Simulation summary

With rev-vdW-DF2, we obtain for individual Cr atom on a free-standing 1H-TaS2 monolayer in which O occupies one S site of the upper S plane (where it lands from above) (remark: the spin state depends on the k-mesh) a Hirshfeld spin moment of Cr of 2.63 μB and a M_tot of 2.39 μB. Calculations on one Cr atom on a substrate-free 1T-ZrS2 single layer with an isolated S vacancy in the upper atomic plane of S (where it lands from below) with r2SCAN+rVV10 (remark: the spin state depends on the k-mesh) yield a Hirshfeld spin moment of Cr of 3.61 μB and a M_tot of 2 μB.